Relaxed structures from a DFT study of the ligand transfer Cl* + Zn(C2H5)2 → C2H5* + ZnCl(C2H5), which hands C2H5 to a top Cu atom (originally bonded to 4 Cl) on CuCl2(001)

They can include metastable forms and reference structures, such as a clean host or a free molecule. Learned potentials proposed many of the starting structures, and made any amorphous part.

A slab (C4Cl60Cu30H10Zn, net moment 28 μB), relaxed in r2SCAN+rVV10 with the first 30 atoms held:
105
Lattice="13.0369 0 0 -2.5868 12.7777 0 0 0 25" pbc="T T F"
Cl 9.778 0.508 6
Cl 6.129 1.36 6
Cl 2.48 2.212 6.001
Cl 11.868 3.064 6
Cl 8.219 3.916 6
Cl 4.57 4.767 6.001
Cl 0.921 5.619 6
Cl 10.309 6.471 6
Cl 6.66 7.323 6.001
Cl 3.011 8.175 6
Cl -0.638 9.027 6
Cl 8.75 9.879 6
Cl 5.101 10.73 6
Cl 1.452 11.582 6
Cl -2.197 12.434 6.001
Cu 4.473 0.582 7.36
Cu 0.824 1.434 7.36
Cu 10.212 2.286 7.36
Cu 6.563 3.138 7.36
Cu 2.914 3.989 7.36
Cu -0.735 4.841 7.36
Cu 8.653 5.693 7.36
Cu 5.004 6.545 7.36
Cu 1.355 7.397 7.36
Cu 10.743 8.249 7.36
Cu 7.094 9.1 7.36
Cu 3.445 9.952 7.36
Cu -0.204 10.804 7.36
Cu 9.184 11.656 7.36
Cu 5.535 12.508 7.36
Cl 12.205 0.653 8.722
Cl 8.561 1.505 8.72
Cl 4.898 2.369 8.71
Cl 1.252 3.214 8.716
Cl 10.642 4.064 8.718
Cl 3.339 5.77 8.704
Cl -0.308 6.624 8.713
Cl 9.074 7.48 8.715
Cl 5.448 8.315 8.723
Cl 1.788 9.178 8.716
Cl -1.862 10.029 8.719
Cl 7.532 10.872 8.727
Cl 3.882 11.732 8.718
Cl 0.23 12.583 8.718
Cl 7.035 4.885 8.791
Cu 7.059 4.799 11.233
Cl 5.375 6.178 11.503
Cl 4.859 0.213 11.749
Cl 1.186 1.094 11.726
Cl 7 2.606 11.685
Cl 3.362 3.587 11.669
Cl -0.341 4.565 11.694
Cl 1.749 7.115 11.691
Cl 3.8 9.715 11.73
Cl 10.563 2.018 11.762
Cl 9.15 5.447 11.756
Cl 11.081 8.015 11.771
Cl 0.153 10.499 11.769
Cl 5.989 12.135 11.842
Cl 9.465 11.301 11.928
Cl 7.203 8.74 12.527
Cu 3.816 5.441 12.928
Cu 1.678 2.906 13.033
Cu 10.969 3.87 13.008
Cu 12.602 0.389 13.146
Cu 8.859 1.254 13.06
Cu 5.29 2.032 13.063
Cu 0.126 6.318 13.072
Cu 9.442 7.24 13.134
Cu 2.216 8.865 13.087
Cu 4.22 11.46 13.089
Cu 0.599 12.274 13.108
Cu -1.492 9.752 13.15
Cu 7.908 10.66 13.498
Cl 2.14 4.716 14.336
Cl 4.173 7.238 14.295
Cl 3.63 1.272 14.445
Cl 0.036 2.213 14.432
Cl 11.502 5.546 14.443
Cl 7.26 0.456 14.482
Cl 9.374 3.006 14.498
Cl 5.623 3.816 14.49
Cl 0.576 8.07 14.455
Cl 2.655 10.615 14.505
Cl -1.02 11.517 14.514
Cl 10 8.933 14.608
Cl 8.43 12.547 14.628
Cl 7.947 6.414 14.727
Cu 6.275 8.06 14.655
Cl 6.43 10.205 15.195
Zn 7.557 4.15 15.638
H 5.771 6.601 16.502
C 5.918 7.672 16.616
H 3.831 8.172 16.81
H 6.919 7.944 16.944
H 10.165 4.281 17.325
C 4.798 8.401 17.252
H 4.948 9.478 17.292
H 9.411 5.866 17.403
C 8 4.207 17.548
C 9.359 4.847 17.796
H 7.966 3.178 17.915
H 7.197 4.758 18.047
H 4.768 8.039 18.294
H 9.586 4.901 18.866

A slab (C4Cl60Cu30H10Zn, net moment 28 μB), relaxed in r2SCAN+rVV10 with the first 30 atoms held:
105
Lattice="13.0369 0 0 -2.5868 12.7777 0 0 0 25" pbc="T T F"
Cl 9.778 0.508 6
Cl 6.129 1.36 6
Cl 2.48 2.212 6.001
Cl 11.868 3.064 6
Cl 8.219 3.916 6
Cl 4.57 4.767 6.001
Cl 0.921 5.619 6
Cl 10.309 6.471 6
Cl 6.66 7.323 6.001
Cl 3.011 8.175 6
Cl -0.638 9.027 6
Cl 8.75 9.879 6
Cl 5.101 10.73 6
Cl 1.452 11.582 6
Cl -2.197 12.434 6.001
Cu 4.473 0.582 7.36
Cu 0.824 1.434 7.36
Cu 10.212 2.286 7.36
Cu 6.563 3.138 7.36
Cu 2.914 3.989 7.36
Cu -0.735 4.841 7.36
Cu 8.653 5.693 7.36
Cu 5.004 6.545 7.36
Cu 1.355 7.397 7.36
Cu 10.743 8.249 7.36
Cu 7.094 9.1 7.36
Cu 3.445 9.952 7.36
Cu -0.204 10.804 7.36
Cu 9.184 11.656 7.36
Cu 5.535 12.508 7.36
Cl 12.2 0.664 8.714
Cl 8.544 1.517 8.711
Cl 4.901 2.365 8.713
Cl 1.263 3.212 8.721
Cl 10.639 4.069 8.712
Cl 3.366 5.757 8.735
Cl -0.296 6.614 8.718
Cl 9.082 7.474 8.699
Cl 5.449 8.31 8.73
Cl 1.79 9.169 8.719
Cl -1.862 10.029 8.713
Cl 7.52 10.885 8.709
Cl 3.871 11.733 8.713
Cl 0.229 12.584 8.717
Cl 7.001 4.907 8.759
Cl 9.137 5.467 11.639
Cl 7.765 8.672 11.645
Cl 1.22 1.137 11.739
Cl 10.529 1.999 11.663
Cl -0.331 4.511 11.713
Cl 11.338 7.907 11.679
Cl 3.764 9.608 11.715
Cl 0.23 10.507 11.717
Cl 9.613 11.337 11.662
Cl 5.893 12.13 11.658
Cl 4.83 0.293 11.775
Cl 6.889 2.72 11.769
Cu 7.005 4.92 11.78
Cl 1.814 6.995 11.808
Cl 3.359 3.707 11.923
Cl 5.451 6.381 12.33
Cu 9.367 7.357 12.816
Cu 8.878 1.149 12.979
Cu 10.967 3.797 12.981
Cu 0.009 6.332 13.047
Cu -1.444 9.719 13.03
Cu 7.925 10.472 12.964
Cu 12.571 0.301 13.051
Cu 2.129 8.868 13.073
Cu 4.312 11.304 13.095
Cu 0.609 12.265 13.112
Cu 5.279 2.02 13.201
Cu 1.604 2.854 13.159
Cu 3.589 5.472 13.34
Cl 6.229 9.74 14.292
Cl 8.283 12.283 14.339
Cl 7.309 0.348 14.426
Cl -0.109 2.062 14.44
Cl 9.365 2.91 14.4
Cl 11.404 5.509 14.406
Cl 0.475 8.078 14.449
Cl 9.921 8.931 14.356
Cl -1.069 11.477 14.433
Cl 3.605 1.22 14.528
Cl 2.608 10.612 14.464
Cl 1.932 4.562 14.602
Cu 5.941 7.323 14.6
Cl 7.939 6.368 14.705
Cl 5.672 3.688 14.792
Cl 3.759 7.184 14.861
Zn 7.719 4.075 15.736
C 6.049 7.763 16.58
H 7.073 8.125 16.59
H 5.313 8.562 16.597
H 10.469 3.537 17.177
H 6.468 5.77 17.295
H 4.736 6.204 17.284
C 5.749 6.579 17.413
H 9.452 2.146 17.517
C 8.391 4.053 17.584
C 9.632 3.189 17.784
H 8.601 5.095 17.846
H 7.569 3.715 18.222
H 5.841 6.92 18.458
H 9.958 3.207 18.829
